{"compound": "InSc₄Y₃N₈", "space_group": "P-4m2", "system": "neutral Va_Sc defect (site 1 of 3), 32-atom cell", "method": "TASK", "total spin magnetic moment of the cell [μB]": 2.907, "largest local magnetic moment (spin contribution) [μB]": 0.302}
{"compound": "LaH₂Cl", "system": "neutral Va_La defect in a sheet, 72-atom cell", "method": "PBEsol", "total spin magnetic moment of the cell [μB]": 1, "largest local magnetic moment (spin contribution) [μB]": 0.049}
{"compound": "ZnHg₂Cd₂S₅", "space_group": "I-4m2", "system": "As_S defect (next to 2 Hg and 2 Zn), 20% As", "method": "r2SCAN", "remark": "doubtful", "total spin magnetic moment of the cell [μB]": 0.311, "largest local magnetic moment (spin contribution) [μB]": 0.141}
{"compound": "CrVP2O8F2", "space_group": "P-1", "system": "neutral Cr-on-P antisite, 28-atom cell", "method": "PBEsol", "total spin magnetic moment of the cell [μB]": 7, "largest local magnetic moment (spin contribution) [μB]": 2.225}
{"compound": "InSb₂O₄Br", "space_group": "P4/mmm", "system": "neutral Va_Br defect, 32-atom cell", "method": "TM", "remark": "doubtful", "total spin magnetic moment of the cell [μB]": 0.000, "largest local magnetic moment (spin contribution) [μB]": 0.000}
{"compound": "Ga₅InAs₄Sb₂", "space_group": "P3m1", "system": "neutral As_Ga defect (site 2 of 5), 36-atom cell", "method": "LDA", "remark": "doubtful", "total spin magnetic moment of the cell [μB]": 0.104, "largest local magnetic moment (spin contribution) [μB]": 0.035}
{"compound": "GeSiO4", "space_group": "Pmmm", "system": "neutral Si vacancy (site 2 of 2), 48-atom cell", "method": "PBEsol+SOC", "remark": "doubtful: the moment doesn't fit the electron count, so bands are partly filled on this k-mesh", "total spin magnetic moment of the cell [μB]": 3.419, "largest local magnetic moment (spin contribution) [μB]": 0.372, "maximum on-site orbital magnetic moment (absolute value) [μB]": 0.001}
{"compound": "Ruddlesden–Popper Ti₂Sr₃O₇", "space_group": "I4/mmm", "system": "Re_Sr defect (9-fold site), 1 in 12", "method": "r2SCAN", "total spin magnetic moment of the cell [μB]": 1}